Compound, System, Method, Remark, Result
SrO in the rock-salt structure with Ba occupying 4 of the 16 Sr sites in the cell, "one quasi-random atomic arrangement, lattice vectors frozen at their stress-free values, symmetry P1, pseudo-cubic axes a, b, c from shortest to longest, one domain at 0 K", r2SCAN+rVV10 with PBEsol's Born charges and ε∞, not checked against measurements, a-axis relative permittivity between −1 and +1 MV/cm 25.3; electric-field-induced polarisation at 1 MV/cm along the stiffer of the ±a directions 2.15 μC/cm2; stored energy density at 1 MV/cm along a (stiffer field polarity) 1.07 J/cm³; a-axis polarisation induced by a field of 1 MV/cm in the more polarisable sense 2.16 μC/cm2; a-axis stored energy density U at 1 MV/cm for the softer polarity 1.08 J/cm³
(111)-oriented rock-salt MgO/ZnO superlattice, "2/2 cation-layer stacking, stress-free R-3m structure, a_pc ≤ b_pc ≤ c_pc, monodomain, fixed strain, T = 0 K", LDA, "not checked against measurements; r2SCAN+rVV10 misses the rise in permittivity seen in real (Be,Mg)O films", "finite-field dielectric constant along the stacking direction between ±1 MV/cm 13.6; out-of-plane ΔP at E = 1 MV/cm 1.12 μC/cm2; W_st (1 MV/cm, E ⊥ layers) 0.56 J/cm³"
anatase TiO2 supercell of 16 formula units with 1 B substituting for Ti and 1 F for O, "minimum-energy configuration among those examined, no residual stress, sp. gr. P1, anatase parent-cell axes (a ≤ b), monodomain at constant strain and 0 K", PBEsol, "the same calculation in r2SCAN+rVV10 missed its lab check; the cell is polar, so this may be a frozen ferroelectric's response", a-axis relative permittivity between −1 and +1 MV/cm 58.7; electric-field-induced polarisation at 1 MV/cm along the stiffer of the ±a directions 5.01 μC/cm2; stored energy density at 1 MV/cm along a (stiffer field polarity) 2.47 J/cm³; a-axis polarisation induced by a field of 1 MV/cm in the more polarisable sense 5.22 μC/cm2; a-axis stored energy density U at 1 MV/cm for the softer polarity 2.60 J/cm³
perovskite SrZrO3 with 1 Bi and 1 K for Sr per 8 formula units, "0 K clamped monodomain response, lowest-energy atomic arrangement found, zero-stress geometry in P1, axes a_pc ≤ b_pc ≤ c_pc", r2SCAN+rVV10 with PBEsol's Born charges and ε∞, "not checked against measurements; functionals give different space groups; the cell is polar, so this may be a frozen ferroelectric's response", effective k value along b over ±1 MV/cm 41.4; polarization change ΔP along b under a field of 1 MV/cm applied in the stiffer sense 3.45 μC/cm2; stored energy density at 1 MV/cm along the b axis for the stiffer field polarity 1.71 J/cm³; induced dipole moment per unit volume at 1 MV/cm along the dielectrically softer sense of b 3.70 μC/cm2; dielectric energy density at 1 MV/cm applied in the more easily polarised sense of the b axis 1.88 J/cm³
perovskite superlattice with SrTiO3 and SrHfO3 layered parallel to the (110) plane, "1/3 cation-plane period, relaxed to zero stress, P21 symmetry, pseudocubic axes a ≤ b, monodomain at 0 K with the strain fixed", PBEsol, "not checked against measurements; the cell is polar, so this may be a frozen ferroelectric's response; omits the quantum motion that keeps real SrTiO3 non-polar", "finite-field dielectric constant along the stacking direction between ±1 MV/cm 40.6; out-of-plane ΔP at E = 1 MV/cm 3.51 μC/cm2; W_st (1 MV/cm, E ⊥ layers) 1.75 J/cm³"
SrO in the rock-salt structure with Mg occupying 2 of the 16 Sr sites in the cell, "one SQS cell, no residual stress, Cm, pseudocubic axes a ≤ b ≤ c, single domain, 0 K, strain held fixed", LDA, not checked against measurements; seems to include a switch that may be irreversible, a-axis relative permittivity between −1 and +1 MV/cm 65.0; electric-field-induced polarisation at 1 MV/cm along the stiffer of the ±a directions 3.07 μC/cm2; stored energy density at 1 MV/cm along a (stiffer field polarity) 1.46 J/cm³; a-axis polarisation induced by a field of 1 MV/cm in the more polarisable sense 8.26 μC/cm2; a-axis stored energy density U at 1 MV/cm for the softer polarity 1.51 J/cm³
"SrZrO3 (perovskite, 8 f.u.) with Ta-for-Zr substitution (×2) and Sr vacancy (×1)", "0 K clamped monodomain response, lowest-energy atomic arrangement found, zero-stress geometry in P1, axes a_pc ≤ b_pc ≤ c_pc", LDA, "not checked against measurements; the cell is polar, so this may be a frozen ferroelectric's response", effective k value along b over ±1 MV/cm 39.8; polarization change ΔP along b under a field of 1 MV/cm applied in the stiffer sense 3.43 μC/cm2; stored energy density at 1 MV/cm along the b axis for the stiffer field polarity 1.73 J/cm³; induced dipole moment per unit volume at 1 MV/cm along the dielectrically softer sense of b 3.44 μC/cm2; dielectric energy density at 1 MV/cm applied in the more easily polarised sense of the b axis 1.72 J/cm³
MgO in the rock-salt structure with Cd occupying 4 of the 16 Mg sites in the cell, "one quasi-random atomic arrangement, lattice vectors frozen at their stress-free values, symmetry P1, pseudo-cubic axes a, b, c from shortest to longest, one domain at 0 K", LDA, "not checked against measurements; r2SCAN+rVV10 misses the rise in permittivity seen in real (Be,Mg)O films", "c-axis large-signal dielectric constant κ for a ±1 MV/cm field swing 14.6; induced polarization ΔP_c (E ∥ c, 1 MV/cm) 1.21 μC/cm2; energy-storage density W at E = 1 MV/cm (E ∥ c) 0.60 J/cm³"